spinel CuFeRh₄S₈ was studied in r2SCAN, where its mean Bader effective charge QB of Cu equals 0.58 e, its mean Bader effective charge QB of Fe equals 1.15 e, its mean Bader effective charge QB of Rh equals 0.63 e and its mean Bader effective charge QB of S equals -0.53 e.
Ag₃AsF₈ in C222, No. 21 was studied in r2SCAN+rVV10, where its mean Bader effective charge QB of Ag equals 0.75 e, its mean Bader effective charge QB of As equals 3.25 e and its mean Bader effective charge QB of F equals -0.69 e.
Within r2SCAN+rVV10, C11H11N3O6S in Cc is found to have a mean Bader effective charge QB of C of 0.21 e, a mean Bader effective charge QB of H of 0.27 e, a mean Bader effective charge QB of O of -1.07 e, a mean Bader effective charge QB of N of -0.77 e and a mean Bader effective charge QB of S of 3.38 e.
CdO₆V₂ in Pbcn, No. 60 was studied in r2SCAN, where its mean Bader effective charge QB of Cd equals 1.45 e, its mean Bader effective charge QB of V equals 2.33 e and its mean Bader effective charge QB of O equals -1.02 e.
BrCl₇Ti₃ in P1, No. 1 was studied in r2SCAN+U+rVV10, where its mean Bader effective charge QB of Ti equals 1.79 e, its mean Bader effective charge QB of Br equals -0.62 e and its mean Bader effective charge QB of Cl equals -0.68 e.
I₅LiPbRb₂ in Cmc2₁, No. 36 was studied in r2SCAN+rVV10, where its mean Bader effective charge QB of Rb equals 0.83 e, its mean Bader effective charge QB of Li equals 0.89 e, its mean Bader effective charge QB of Pb equals 1.02 e and its mean Bader effective charge QB of I equals -0.71 e.
Within r2SCAN, IrRhRuTi in Pmmm, No. 47 is found to have a mean Bader effective charge QB of Ti of 1.56 e, a mean Bader effective charge QB of Ru of -0.23 e, a mean Bader effective charge QB of Rh of -0.49 e and a mean Bader effective charge QB of Ir of -0.84 e.
Within r2SCAN, Fe₄P₄V₅ in I4/m, No. 87 is found to have a mean Bader effective charge QB of V of 0.99 e, a mean Bader effective charge QB of Fe of 0.19 e and a mean Bader effective charge QB of P of -1.43 e.
Within r2SCAN+rVV10, Br₈Na₃PdTl₃ in C2/m, No. 12 is found to have a mean Bader effective charge QB of Na of 0.87 e, a mean Bader effective charge QB of Tl of 0.68 e, a mean Bader effective charge QB of Pd of 0.49 e and a mean Bader effective charge QB of Br of -0.64 e.
Within r2SCAN, GaPt₂SiY in P4/nmm, No. 129 is found to have a mean Bader effective charge QB of Y of 1.84 e, a mean Bader effective charge QB of Pt of -1.65 e, a mean Bader effective charge QB of Ga of 0.40 e and a mean Bader effective charge QB of Si of 1.06 e.
Ba₂CaS₆Sr₃ in C2/m, No. 12 was studied in r2SCAN+rVV10, where its mean Bader effective charge QB of Ba equals 1.44 e, its mean Bader effective charge QB of Sr equals 1.53 e, its mean Bader effective charge QB of Ca equals 1.55 e and its mean Bader effective charge QB of S equals -1.50 e.
Within r2SCAN+rVV10, BiGaSe in P3m1 is found to have a mean Bader effective charge QB of Bi of 0.04 e, a mean Bader effective charge QB of Ga of 0.73 e and a mean Bader effective charge QB of Se of -0.77 e.
C₇H₁₀B₂O₅ in P1̄, No. 2 was studied in r2SCAN+rVV10, where its mean Bader effective charge QB of C equals -0.08 e, its mean Bader effective charge QB of H equals 0.29 e, its mean Bader effective charge QB of B equals 2.30 e and its mean Bader effective charge QB of O equals -1.39 e.
MgScZnZr in F4̄3m, No. 216 was studied in r2SCAN, where its mean Bader effective charge QB of Sc equals 1.28 e, its mean Bader effective charge QB of Mg equals 1.02 e, its mean Bader effective charge QB of Zr equals -0.04 e and its mean Bader effective charge QB of Zn equals -2.27 e.
Within r2SCAN, Ba₃Ge₄Mg₇ in C2/m, No. 12 is found to have a mean Bader effective charge QB of Ba of 1.11 e, a mean Bader effective charge QB of Mg of 1.06 e and a mean Bader effective charge QB of Ge of -2.68 e.
ClCu₃Se₂ in Cc, No. 9 was studied in r2SCAN, where its mean Bader effective charge QB of Cu equals 0.56 e, its mean Bader effective charge QB of Se equals -0.53 e and its mean Bader effective charge QB of Cl equals -0.62 e.
Within r2SCAN, Fe₂PtRh₆ in C2/m, No. 12 is found to have a mean Bader effective charge QB of Fe of 0.78 e, a mean Bader effective charge QB of Rh of -0.17 e and a mean Bader effective charge QB of Pt of -0.54 e.
AgC₃Zr₄ in P6₃/mmc, No. 194 was studied in r2SCAN, where its mean Bader effective charge QB of Zr equals 1.82 e, its mean Bader effective charge QB of Ag equals -1.03 e and its mean Bader effective charge QB of C equals -2.08 e.
Within r2SCAN, In₂Sn₅ in Immm, No. 71 is found to have a mean Bader effective charge QB of In of 0.12 e and a mean Bader effective charge QB of Sn of -0.05 e.
Within r2SCAN, Hf₃Ti₂Zn₃ in Immm, No. 71 is found to have a mean Bader effective charge QB of Hf of 0.75 e, a mean Bader effective charge QB of Ti of 0.64 e and a mean Bader effective charge QB of Zn of -1.18 e.
Within r2SCAN, B₂CuRh₅Zn₂ in P4/mbm, No. 127 is found to have a mean Bader effective charge QB of Rh of -0.34 e, a mean Bader effective charge QB of Cu of 0.07 e, a mean Bader effective charge QB of Zn of 0.65 e and a mean Bader effective charge QB of B of 0.15 e.
Within r2SCAN+rVV10, AuBr₃ in P2₁/c, No. 14 is found to have a mean Bader effective charge QB of Au of 0.53 e and a mean Bader effective charge QB of Br of -0.18 e.
Hf₂ZnZr in P4mm, No. 99 was studied in r2SCAN, where its mean Bader effective charge QB of Hf equals 0.29 e, its mean Bader effective charge QB of Zr equals 0.55 e and its mean Bader effective charge QB of Zn equals -1.13 e.
Hf₃Ir₂Zn in Cmmm, No. 65 was studied in r2SCAN, where its mean Bader effective charge QB of Hf equals 1.60 e, its mean Bader effective charge QB of Ir equals -2.04 e and its mean Bader effective charge QB of Zn equals -0.73 e.